Crystal & Space group & System & Method & Remark & Result \\
\hline
LaRh$_4$Sn$_6$ (001) & I$\bar{4}$2m & t$_{film}$ = 14.4 Å & BLYP & - & calculated E$_{gap}$ 0.00 eV \\
In$_2$Au$_2$Sn (010) & P2$_1$/m & t$_{film}$ = 7.1 Å & r2SCAN+SOC & doubtful: it includes the strain energy of another functional's geometry & surface energy σ 0.70 J/m² \\
Mg$_4$LaZn$_8$ & C2/m & - & DFT-PBEsol & - & average DOS within approximately ±0.4 eV of the Fermi level 0.298 states/eV per atom \\
Cu3AlIn2Se6 & C2 & - & TASK & - & directionally averaged hole effective mass (harmonic mean) 0.588 m_0 \\
PH$_4$I & P4/nmm & Si-for-P substitution (SiP), 1 of 8 replaced & r2SCAN+D3(BJ) & - & net spin magnetisation per cell 0.974 μ_B; largest local magnetic moment (spin contribution) 0.082 μ_B \\
PdAgZn$_2$ (110) & Fm$\bar{3}$m & t$_{film}$ = 8.7 Å & DFT-HSE06 & doubtful: it includes the strain energy of another functional's geometry & surface energy σ 1.01 J/m² \\
In3SbS6 & P21/m & (010) surface, 7.7 Å film & DFT (LDA) & - & ionisation energy 6.15 eV \\
ZrAg$_3$S$_4$ & P$\bar{4}$3m & neutral S vacancy (VS), 32-atom host supercell, chemical potentials taken from the elemental phases & SevenNet-0 (machine-learned potential) & - & energy of formation 1.04 eV \\